formula & symmetry & system & functional & remark & result \\
\hline
gas-phase dissociative ionization e⁻ + Mo(NtBu)2(NH2)2 → Mo(NtBu)2(NH2)⁺ + NH2 + 2 e⁻ & - & - & ωB97M-V//ωB97X-D3(BJ) & not checked against measurements & thermodynamic energy threshold E_thr at 0 K 10.27 eV \\
borophosphosilicate glass with three B and two P to 14 Si (modelled as Si28B6P4O75) & - & reaction P=O + NH3 → P(NH2)-OH of one molecule with one P=O bond, at one 1.45 Å bond picked for a low transition state, with the attacked P bonded to O at 1.45, O at 1.56, O at 1.57 and O at 1.58 Å, and the double bond's O to P at 1.45 Å, the 2nd of 2 such & r2SCAN+rVV10 & not checked against measurements; the glass is a bond-switching model & initial-state energy (molecule next to the bond) referenced to the free gas and the bare glass -0.46 eV \\
an isolated pair of neutral Ca and Rb atoms & - & lowest electronic state found, relative to the separate atoms & scalar-relativistic r2SCAN & not checked against measurements & two-body interaction energy at 1.2 Å separation 69.41 eV; two-body interaction energy at 1.3 Å separation 49.21 eV; two-body interaction energy at 1.4 Å separation 35.39 eV; two-body interaction energy at 1.5 Å separation 25.69 eV; two-body interaction energy at 1.6 Å separation 18.75 eV; two-body interaction energy at 1.8 Å separation 10.24 eV \\
adsorbate-free Si(001)-2×1 with one Sn atom on the nearest crystallographically similar top site not bonded to the site & - & reaction SiH3CH3(g) → SiH2CH3* + H* (dissociative adsorption) at the two atoms of one dimer (bare Si and bare Si), 2.36 nm² cell & transition-state theory on rev-vdW-DF2//r2SCAN+rVV10 & r2SCAN+rVV10 missed its lab check on barriers & log10 of the reaction rate per free site in s⁻¹ from the gas at 1 Torr and 400 °C 2.4; log10 of the reaction rate per free site in s⁻¹ from the gas at 1 Torr and 600 °C 2.3; log10 of the reaction rate per free site in s⁻¹ from the gas at 1 Torr and 800 °C 2.3; log10 of the reaction rate per free site in s⁻¹ from the gas at 1 Torr and 1000 °C 2.4; common logarithm of the rate constant in s⁻¹ for the adsorbed reactant to cross the barrier at 400 °C 9.0; common logarithm of the rate constant in s⁻¹ for the adsorbed reactant to cross the barrier at 600 °C 9.7 \\
phosphorus-doped 4H-SiC (P6_3mc) with [P_C] = 3.8×10²⁰ cm⁻³ (0.781% of that sublattice) & - & periodic array of neutral dopants, site beside 4 Si (quasi-cubic), at the undoped r2SCAN lattice, site symmetry 3m, no spin-orbit coupling & LAK on r2SCAN geometries & not checked against measurements; another form is close in energy, and other methods may prefer it & energy shift on doping of the lowest component of the split conduction band minimum -0.134 eV; CB-edge spectral weight in the lowest split level 22 %; shift of the second-lowest split CBM level upon doping -0.026 eV; CB-edge spectral weight in the 2nd-lowest split level 66 %; doping-induced shift of the third-lowest sublevel of the split conduction band edge 0.063 eV; spectral weight of the third-lowest level into which the conduction band edge splits 10 % \\
amorphous 1:3:6 indium-gallium-zinc oxide & - & O atom (neighbours Ga at 1.87 Å (which has 4 O), Ga at 1.97 Å (5 O), Ga at 2.01 Å (5 O); 3.34 Å from the defect) at an O vacancy (charge +1; the missing O was bonded to 1 In, 1 Ga and 2 Zn; nearest metals Zn at 1.8 Å, Zn at 1.9 Å, Ga at 2.3 Å, In at 2.5 Å and Zn at 2.8 Å) & HSE06 on r2SCAN geometries & not checked against measurements; a learned potential made the glass; this form is never the stable one in HSE06 & ¹⁷O isotropic hyperfine coupling constant -42.9 MHz; oxygen-17 principal hyperfine parameter A of smallest magnitude -36.0 MHz; intermediate-magnitude principal value of the ¹⁷O hyperfine tensor -36.1 MHz; largest-magnitude ¹⁷O A-tensor principal component -56.5 MHz \\
Ta & Im-3m & - & PBEsol + non-self-consistent spin-orbit coupling on rescaled r2SCAN geometries & not checked against measurements & bulk Sharvin conductance per unit area in the [100] direction at 300 K 1.86 ×10¹⁵ S/m² \\
bare amorphous InGaZnO4 substrate & - & C atom (bonded to 3 H and Si; one of 3 alike) of intact adsorbed SiMe3(NMe2), coverage 0.86 per nm² & r2SCAN on r2SCAN+rVV10 geometries & one small patch, and a learned potential made the glass & initial-state Bader charge of C (no core hole) -0.80 e; Bader charge on core-ionised C, counting the hole's positive charge -1.43 e; gain in QTAIM electron population of the adsorbate due to the core hole (exaggerates the charge transfer) 0.09; initial-state ΔBE(C 1s) range across like atoms (max − min) 0.28 eV \\
V_O near the a-HfO2/a-In2O3 interface & - & 2.6 Å into the amorphous In2O3 from interface 2, total charge +1, reaction: H in the O vacancy → the vacancy + H on a nearby anion & r2SCAN + transition-state theory with a kT/h prefactor & one path at one site in one model; may include a change elsewhere in the stack; not checked against measurements & order of magnitude, log10(k/s⁻¹), of the forward rate with zero-point vibrational energy correction at 125 °C -1.5; order of magnitude, log10(k/s⁻¹), of the forward rate with zero-point vibrational energy correction at 400 °C 4.6 \\
gas-phase dissociative electron attachment e⁻ + SnMe(NMe2) → Sn(NMe2) + CH3⁻ & - & - & PBE0-D3(BJ)//ωB97X-D3(BJ) & not checked against measurements & thermodynamic energy threshold E_thr at 0 K 2.46 eV \\
gas-phase oxidative addition IrCp(CO) + SiH2Cl2 → Ir(SiH2Cl)CpCl(CO) & - & - & r2SCAN-D4//ωB97X-D3(BJ) & the same calculation in ωB97M-V missed its lab check on activation energies; a lower saddle may exist; strong spin-orbit coupling is left out & enthalpy barrier at 298 K with respect to the free reactants on the triplet potential energy surface 8.3 kJ mol⁻¹ \\
α-cristobalite SiO2(101) with 4.9 single silanols per nm² & - & ordered monolayer of the silanetriol C4H12O3Si (O-H* + R-Si(OH)3 → O-Si(OH)2R* + H2O, R = butyl), 4.9 molecules per nm², 2 per cell & rev-vdW-DF2 & not checked against measurements; the silanes aren't cross-linked & energy of reaction per attached molecule starting from the unfunctionalised substrate and the gas (negative if downhill) -0.96 eV; reaction energy per unit area relative to the uncoated surface and gas-phase molecules (negative = favorable) -4.7 eV/nm² \\
a free-standing (111) film of 5 cation layers cut from polar orthorhombic (Pca21) Hf0.5Zr0.5O2 & - & polar axis c, Hf and Zr in alternate planes, with 1 × (O replaced by 2 Cl) on each face per 45 Å² cell & r2SCAN+rVV10 & not checked against measurements; it may have no barrier to the lower form; only metastable & mean bond length of Cl bound to 1 cation (at the polarization's negative face) 2.38 Å; mean Bader charge of Cl bound to 1 cation (at the polarization's negative face) -0.63 e; mean M–(μ_3-Cl) bond distance on the face with negative bound charge 2.80 Å; avg. Cl Bader charge (bound to 3 cations, negative polar face) -0.69 e; mean M–(μ_3-O) bond distance on the face with negative bound charge 2.15 Å; avg. O Bader charge (bound to 3 cations, negative polar face) -1.32 e \\
the Σ17 (223)[1-10] symmetric tilt grain boundary in CsCl-type RuAl & - & - & r2SCAN + Landauer transport & this method missed its lab check on pure metals' clean boundaries & areal resistance 0.899 fΩ m²; average electron reflection coefficient 55.4 %; areal Landauer conductance 0.6158 ×10¹⁵ S/m² \\
Ru monomer on Ru(0001) & - & - & r2SCAN+rVV10 & functionals disagree on its spin & shortest adatom–Ru bond length at the global-minimum site 2.38 Å; vertical distance above the outermost atom of the clean surface, at the minimum-energy site 1.74 Å; Bader partial charge at the energetically preferred site -0.03 e; magnitude of the adatom's Hirshfeld magnetic moment (spin only) at the lowest-energy site 1.16 μ_B; hcp−fcc hollow-site energy difference -0.401 eV \\
gas-phase dissociative electron attachment e⁻ + Zr(NH2)2(NMe2) → Zr(NH2)2 + NMe2⁻ & - & - & B2GP-PLYP-D3(BJ)//ωB97X-D3(BJ) & not checked against measurements; a ground state's spin is unsure & thermodynamic energy threshold E_thr at 0 K 3.69 eV \\